β-Si3N4(0001) with 6.0 NH2 and 6.0 NH per nm², band of the scissor of NH2 bonded to Si (2 modes per cell) at the reacting site before the step N-H* + SiH3(NiPr2) → N-SiH3* + HNiPr2, 1.5 nm² cell
functional: r²SCAN+rVV10
remark: such values missed their lab check in r2SCAN+rVV10
harmonic wavenumber of the band's lowest mode: 1523 cm-1
harmonic wavenumber of the band's highest mode: 1531 cm-1
harmonic wavenumber (as seen by a field normal to the surface): 1531 cm-1
harmonic wavenumber (as seen by a field parallel to the surface): 1525 cm-1

(101) surface of α-cristobalite SiO₂ with 4.9 Q³ silanols/nm², band of the O-H stretch of weakly hydrogen-bonded OH bonded to Si (2 modes per cell) at the reacting site before the step O-HfCl3* + H2O → O-HfCl2(OH)* + HCl (earlier: HfCl4 binds at O-H and loses Cl as HCl), 1.6 nm² surface cell
functional: r²SCAN+rVV10
remark: such values missed their lab check in r2SCAN+rVV10
harmonic wavenumber of the band's lowest mode: 3776 cm-1
harmonic wavenumber of the band's highest mode: 3783 cm-1